## ordered Ge0.5SiSn0.5C (P3m1), neutral V_Ge, supercell size: 24 atoms
AM05 results
density of states within about 0.4 eV of the Fermi energy: 0.188 states/eV per atom

## TaC (I4/mmm), under -1.6% of biaxial strain in the (001) plane
SCAN results
density of states within about 0.4 eV of the Fermi energy: 0.287 states/eV per atom

## ordered HfSnTe1.5S0.5Se2, two-dimensional structure
RPBE results
density of states within about 0.4 eV of the Fermi energy: 0.318 states/eV per atom
mixing energy relative to isostructural HfSnS2Se2 and HfSnTe2Se2 sheets: -1.140 meV/atom

## W3MoGeSi7 (Amm2), Hf substituting for W (next to 10 Si), 1 in 6
DFT-PBEsol results
density of states within about 0.4 eV of the Fermi energy: 0.214 states/eV per atom

## TaWS2Se2 (P3m1), neutral S_i, supercell size: 24 atoms
rVV10 results
density of states within about 0.4 eV of the Fermi energy: 0.317 states/eV per atom

## CuInAl (Amm2)
optB88-vdW results
density of states within about 0.4 eV of the Fermi energy: 0.352 states/eV per atom

## β-Nb2N, neutral Nb_i, supercell size: 27 atoms
DFT-PBEsol results
density of states within about 0.4 eV of the Fermi energy: 0.500 states/eV per atom

## Pt2Mo-type VNi2, neutral v_Ni, supercell size: 27 atoms
DFT (r2SCAN) results
density of states within about 0.4 eV of the Fermi energy: 0.840 states/eV per atom